Simulation summary

Crystal; Case; Theory; Remark; Result
Sc in place of one Rh atom 0.8 Å below the Si-terminated MnP-type RhSi(011) surface; axes b < a < c, Sc relaxes off the site; rev-vdW-DF2; this method missed its lab check on pure metals; "E_f(Sc_Rh) with respect to solid Sc and Rh 0.57 eV; segregation energy relative to the equivalent site 3.3 Å below the surface (negative if this site is favored) -0.25 eV"
Pd_Ni defect 3.3 Å beneath the Ni/Si-terminated (010) surface of NiSi; axes chosen so that b < a < c; rev-vdW-DF2; this method missed its lab check on pure metals; "Pd-for-Ni substitutional energy E_subst (reference states: pure solid Pd, pure ferromagnetic solid Ni) 0.21 eV; segregation energy relative to the equivalent site 5.0 Å below the surface (negative if this site is favored) -0.01 eV"
H-for-Ti substitution at one site 4.2 Å below the TiN(100) surface; H relaxed to one side of the vacancy, including the energy of vacancy formation; r2SCAN+rVV10 on rescaled rev-vdW-DF2 geometries; "the same calculation in rev-vdW-DF2 missed its lab check on pure metals; run without spin, though it may be magnetic"; E_f(H_Ti) with μ_H = ½ E(H₂, g) and μ_Ti from bulk Ti 3.79 eV
zirconium replacing one molybdenum atom 2.3 Å below the tetragonal MoSi₂(110) surface terminated by molybdenum and silicon; -; r2SCAN+rVV10 on rescaled rev-vdW-DF2 geometries; the same calculation in rev-vdW-DF2 missed its lab check on pure metals; "E_f(Zr_Mo) with respect to solid Zr and Mo 1.08 eV; segregation energy relative to the equivalent site 4.6 Å below the surface (negative if this site is favored) -0.15 eV"
single Pd impurity on a lattice site in the uppermost plane of the stepped (211) surface of Rh; -; rev-vdW-DF2; this method missed its lab check on pure metals; "E_f(Pd_Rh) with respect to solid Pd and Rh -0.41 eV; segregation energy relative to the equivalent site 4.5 Å below the surface (negative if this site is favored) -0.71 eV"
one Rh atom replacing one Si atom 5.3 Å under the Si-terminated (021) face of ZrSi₂; lattice parameters c < a < b, Rh relaxed off-site; rev-vdW-DF2; this method missed its lab check on pure metals; E_f(Rh_Si) with respect to solid Rh and Si 0.54 eV
one Mg_N substitutional defect at 0.8 Å depth under the ε-TaN(101̄1) surface with N termination; Mg moves off-site on relaxation; rev-vdW-DF2; this method missed its lab check on pure metals; substitution energy of Mg for N, Mg from solid Mg, N returned to gaseous NH₃ minus 3/2 H₂ 1.27 eV
Zn substituting for one Si atom in the outermost layer of the Si/Ti-terminated C54-TiSi₂(131) surface; unit cell with a < b < c; r2SCAN+rVV10 on rescaled rev-vdW-DF2 geometries; the same calculation in rev-vdW-DF2 missed its lab check on pure metals; "E_f(Zn_Si) with respect to solid Zn and Si 0.66 eV; segregation energy relative to the equivalent site 4.6 Å below the surface (negative if this site is favored) -0.43 eV"